Simulation summary

According to PBEsol ΔSCF on r²SCAN+rVV10 geometries, a surface N atom (bonded to H and Si, and to Si of the adsorbate; donating an H bond to N; level with the adsorbate-free surface's top heavy atom) beside the adsorbed product of the step N-H* + SiMe2(NMe2)2 → N-SiMe2(NMe2)* + HNMe2 on β-Si3N4(0001) slab terminated by 6.0 NH2 and 6.0 NH per square nanometer of surface (adsorbate coverage of 0.67 per nm²) (remark: its lab check passed, but had no case like this; the product may have lower forms) has a N 1s binding energy (referenced to the vacuum level of the adsorbate-free surface, calibrated to one measured line) of 401.21 eV and an E_B(N 1s) − E_B(substrate N 1s) of 0.66 eV. At the PBEsol ΔSCF on r²SCAN+rVV10 geometries level, an N atom (in C5H9N2, which has no bond to the surface; bonded to 3 C; one of 2 alike) of reacted 1,3-dimethylimidazol-2-ylidene (turned into C5H9N2 (with H from the slab, with no bond to the surface)) on fully oxygen-covered TiN(111), with the O adatoms extending the N sublattice and a third of them carrying H (adsorbate coverage of 1.08 per nm²) (remark: its lab check passed, but had no case like this; an idealized termination; other products may be lower; the hole is probably overscreened in this small cell; a charge-transfer final state, so the main line may lie higher) shows a N 1s core-level binding energy (CLBE, Fermi-level reference, aligned to one measured peak) of 401.98 eV and an E_B(N 1s) − E_B(substrate N 1s) of 4.55 eV. At the RPBE ΔSCF on r²SCAN+rVV10 geometries level, an N atom (in C2H5N; bonded to 2 C, and to Al and Ru of the surface) of reacted Ta(NMe2)5 (split into C8H24N4Ta (on Al and Ru), C2H5N (on Al and Ru) and H (on Ru)) on bare RuAl (110) substrate (adsorbate coverage of 1.00 per nm²) (remark: its lab check passed, but had no case like this; other products may be lower) shows a N 1s core-level binding energy (CLBE, Fermi-level reference, aligned to one measured peak) of 398.86 eV. According to RPBE ΔSCF on r²SCAN+rVV10 geometries, an N atom (bonded to 2 C and Si, and to Ir of the surface) of intact adsorbed SiMe3(NMe2) on bare Ir(111) slab (adsorbate coverage of 0.98 per nm²) (remark: its lab check passed, but had no case like this) has a N 1s core-level binding energy (CLBE, Fermi-level reference, aligned to one measured peak) of 399.12 eV. According to r²SCAN ΔSCF on r²SCAN+rVV10 geometries, a surface N atom (bonded to 3 Al, and to Si of the adsorbate; 0.2 Å above the adsorbate-free surface's top heavy atom) beside reacted SiHMe3 (split into C2H7Si (on Al and N) and CH3 (on Al)) on bare AlN (10-10) substrate (adsorbate coverage of 1.08 per nm²) (remark: its lab check passed, but had no case like this; other products may be lower) has a N 1s binding energy (referenced to the vacuum level of the adsorbate-free surface, calibrated to one measured line) of 402.10 eV, an E_B(N 1s) − E_B(substrate N 1s) of 0.99 eV, a N 1s initial-state shift vs. the substrate line of 0.79 eV and a relaxation contribution to the N 1s chemical shift with respect to the substrate peak of 0.20 eV. According to r²SCAN ΔSCF on r²SCAN+rVV10 geometries, an N atom (bonded to 2 N, and to Mo of the surface) of intact adsorbed benzotriazole on bare Mo(110) (coverage 0.89 per nm²) (remark: its lab check passed, but had no case like this) has a N 1s core-level binding energy (CLBE, Fermi-level reference, aligned to one measured peak) of 399.10 eV. According to PBEsol ΔSCF on r²SCAN+rVV10 geometries, an N atom (bonded to 2 C and Sn, and to In of the surface) of intact adsorbed Sn(NMe2)4 on bare amorphous InGaZnO4 (coverage 0.86 per nm²) (remark: its lab check passed, but had no case like this; one small patch, and a learned potential made the glass) has a N 1s binding energy (referenced to the vacuum level of the adsorbate-free surface, calibrated to one measured line) of 404.08 eV. According to PBEsol ΔSCF on r²SCAN+rVV10 geometries, an N atom (bonded to 2 H and C, and to Cu of the surface) of intact adsorbed MeNH2 on bare Cu(111) slab (adsorbate coverage of 1.14 per nm²) (remark: its lab check passed, but had no case like this) has a N 1s core-level binding energy (CLBE, Fermi-level reference, aligned to one measured peak) of 399.85 eV. According to r²SCAN ΔSCF on HSE06 geometries, an added N atom (bonded to 1 Ga at 1.89 Å, 1 Zn at 1.95 Å and 2 In at 2.14 to 2.24 Å; 2.5 Å into the amorphous InGaZnO4 from the interface) at an O vacancy with added N (charge -1; 2.5 Å into the amorphous InGaZnO4 from the interface) in a stack of all-amorphous Al2O3-on-InGaZnO4 stack (remark: atoms' shifts narrowly missed their lab check; one small model of the interface; includes a wider rearrangement of the stack) has a N 1s core level to amorphous InGaZnO4 VBM energy separation (calibrated to one measured peak) of 394.80 eV. At the PBEsol ΔSCF on r²SCAN+rVV10 geometries level, an N atom (in a molecule with no bond to the surface; bonded to 2 N; accepting an H bond from O) of intact adsorbed benzotriazole on amorphous SiO2 with 4.1 OH per nm² (coverage 0.69 per nm²) (remark: its lab check passed, but had no case like this; one small patch, and a learned potential made the glass; the surface is metastable, as it has a lower form) shows a N 1s binding energy (referenced to the vacuum level of the adsorbate-free surface, calibrated to one measured line) of 406.39 eV. At the PBEsol ΔSCF on r²SCAN+rVV10 geometries level, an N atom (bonded to H and 2 C) of gaseous N,N'-dimethylacetamidine (HMe-amd) (isolated gas-phase molecule) shows a N 1s binding energy (referenced to the vacuum level, calibrated to one measured line) of 405.21 eV and a nitrogen 1s core-electron binding energy shift (ΔCEBE) from N bonded to 3 H in gaseous NH3 of -0.31 eV. According to PBEsol ΔSCF on r²SCAN geometries, an N atom (bonded to 4 Ti at 1.94 to 2.32 Å and 1 La at 2.34 Å; bonded to the added La; in the electrode's outer plane) at La on Ti's site (0.5 Å outside the electrode's outer plane) in a stack of TiN(001)/monoclinic HfO2(010)/TiN(001) capacitor with excess oxygen (3.7 atoms/nm²) (remark: atoms' shifts narrowly missed their lab check; one small model of the interface) has a N 1s core-electron binding energy (CEBE) from the Fermi level, with one-line calibration to experiment of 396.33 eV, a N 1s BE shift vs. the mean BE inside the defect-free electrode of -1.05 eV, a N 1s core-level shift in the initial-state approximation, relative to the average for atoms inside the electrode in the absence of the defect of -1.04 eV and a total minus initial-state N 1s core-level shift, both measured from the mean line inside the electrode in the defect-free model of -0.01 eV. According to r²SCAN ΔSCF on r²SCAN+rVV10 geometries, an N atom (in C6H18HfN3; bonded to 2 C and Hf; one of 2 alike) of the adsorbed product of the step Hf(NMe2)4 → Hf(NMe2)3* + NMe2* on bare GaAs(110) (coverage 0.74 per nm²) (remark: its lab check passed, but had no case like this; the product may have lower forms) has a N 1s binding energy (referenced to the vacuum level of the adsorbate-free surface, calibrated to one measured line) of 403.20 eV. According to PBEsol ΔSCF on r²SCAN+rVV10 geometries, an N atom (in C2H6NSi; bonded to 2 C and Si) of reacted SiH3(NMe2) (split into C2H6NSi (on Ru) and 3 × H (on Ru)) on bare Ru(0001) slab (adsorbate coverage of 0.99 per nm²) (remark: its lab check passed, but had no case like this; other products may be lower) has a N 1s core-level binding energy (CLBE, Fermi-level reference, aligned to one measured peak) of 398.52 eV. According to PBEsol ΔSCF on r²SCAN+rVV10 geometries, an N atom (bonded to 2 C and Hf, and to Al of the surface) of intact adsorbed HfCp(NMe2)3 on bare NiAl (110) substrate (adsorbate coverage of 1.08 per nm²) (remark: its lab check passed, but had no case like this; the hole is probably overscreened in this small cell) has a N 1s core-level binding energy (CLBE, Fermi-level reference, aligned to one measured peak) of 398.94 eV. At the r²SCAN ΔSCF on r²SCAN+rVV10 geometries level, an N atom (in C2H6N; bonded to 2 C, and to Al of the surface) of the adsorbed product of the step SiMe3(NMe2) → SiMe3* + NMe2* on bare α-Al2O3(0001) (coverage 0.73 per nm²) (remark: its lab check passed, but had no case like this; the product may have lower forms) shows a N 1s binding energy (referenced to the vacuum level of the adsorbate-free surface, calibrated to one measured line) of 401.35 eV.